First-principles data

## kesterite Cu2ZnSiS4 (I-4)
r²SCAN results
computed band gap: 2.1 eV
experiment: Cu2ZnSiS4 (orthorhombic, wurtzite-derived, Pmn21): band gap = 2.94 eV

## rhombohedral AlGeS (R3̄m)
HSE results
computed band gap: 0.9 eV

## orthorhombic NaOCN (Fdd2)
GGA-PBE results
computed band gap: 4.5 eV

## tetragonal Ti₆Ru₉Sn₄ (I4̄)
HSE results
computed band gap: 0.0 eV